{"formula": "W4Sn2TeS7Se4", "sg": "P1", "xc": "MACE-MPA-0 (machine-learned potential)", "remark": "doubtful: it includes the strain energy of another functional's geometry", "energy relative to the composition-weighted average of W2SnS4Se2 and W2SnTe4Se2 in their Cm forms [meV per atom]": 4.039}
{"formula": "W2SnTe2S2Se2", "sg": "P1", "xc": "r2SCAN+rVV10", "remark": "doubtful: it includes the strain energy of another functional's geometry", "energy relative to the composition-weighted average of W2SnS4Se2 and W2SnTe4Se2 in their Cm forms [meV per atom]": 14.59}